Compound; Symmetry; System; Theory; Computed Eg [eV]
Al₂As₃In₂Sb; Amm2; -; BLYP; 0.00
Ba₂NiO₆Sb; Fm-3m; -; TM; 0.00
Ba4Au2AsP; P2/m; -; HSE06; 1.16
Li₆LuSb₄Y; C2/m; -; HISS; 0.37
PPdY; P6₃/mmc; on the lattice of LaPdP; MN12-SX; 0.00
CHfNV; I-4m2; -; HSE06; 0.00
Cd₃Se₄Zn; R3m; at 4 GPa; mBEEF; 1.42
KO₂Tl; P6₃/mmc; on the lattice of KInO2; HSE06; 2.51
CuC₂NH₂Br; P-1; +2.4% biaxial strain in the (010) plane; DSH+SOC; 3.60
AlN₄Sc₃; Pm-3m; +3% biaxial strain in the (001) plane; HSE12s; 1.59
CuMnZn₆; P4/mmm; +2% biaxial strain in the (001) plane; HSE06; 0.00
Al₄In₂P₃Sb₃; P3m1; -1% biaxial strain in the (11-20) plane; HSE06; 0.29